crystal & case & theory & remark & result \\
\hline
OH-terminated amorphous SiO2 (4.1 OH nm⁻²) & reaction O-H* + Ru(acac)3 → O-Ru(acac)2* + Hacac (Ru(acac)3 = tris(acetylacetonato)ruthenium) at a full inhibitor layer of (dimethylamino)trimethylsilane (bound by SiMe3(NMe2) + H* → SiC3H9* + C2H7N; 2.8 per nm²), less one molecule per cell,, cell footprint 1.45 nm², gas pressure set to 10 Pa & transition-state theory on rev-vdW-DF2//r²SCAN+rVV10 & not checked against measurements; crowded by its periodic images; from a constrained structure, not a true saddle; one patch of a glass that a learned potential made; the slab has a lower form; the top may be a constrained point on the way into the layer; with estimated vibrations & base-10 logarithm of the per-site net rate in s⁻¹ at 150 °C, assuming no competing reactions -21.2; base-10 logarithm of the per-site net rate in s⁻¹ at 250 °C, assuming no competing reactions -18.1; base-10 logarithm of the per-site net rate in s⁻¹ at 350 °C, assuming no competing reactions -15.9 \\
β-Si3N4(0001) with 6.0 OH and 6.0 NH per nm² & reaction O-H* + Hf(MeCp)2Me2 → O-Hf(MeCp)2Me* + CH4 (Hf(MeCp)2Me2 = dimethylbis(methylcyclopentadienyl)hafnium), 1.50 nm² cell, gas at 10 Pa & transition-state theory on ωB97M-V//r²SCAN+rVV10 & r2SCAN+rVV10 missed its lab check on sticking probabilities; the slab has a lower form & base-10 logarithm of the per-site net rate in s⁻¹ at 150 °C, assuming no competing reactions 0.5; base-10 logarithm of the per-site net rate in s⁻¹ at 250 °C, assuming no competing reactions 0.0; base-10 logarithm of the per-site net rate in s⁻¹ at 350 °C, assuming no competing reactions -0.2; base-10 logarithm of the per-site net rate in s⁻¹ at 450 °C, assuming no competing reactions -0.4 \\
bare Ru(0001) slab & reaction Hf(NMe2)4 → C8H23HfN4* + H* (by C-H scission; Hf(NMe2)4 = tetrakis(dimethylamido)hafnium) at a full inhibitor layer of 3-hexyne (bound by hexyne → C6H9* + ½ H2; 3.2 per nm²), less one molecule per cell,, cell footprint 1.57 nm², gas pressure set to 10 Pa & transition-state theory on r²SCAN+rVV10 & not checked against measurements; assumes that the H is carried off; with estimated vibrations & base-10 logarithm of the per-site net rate in s⁻¹ at 150 °C, assuming no competing reactions -7.9; base-10 logarithm of the per-site net rate in s⁻¹ at 250 °C, assuming no competing reactions -7.7; base-10 logarithm of the per-site net rate in s⁻¹ at 350 °C, assuming no competing reactions -7.5 \\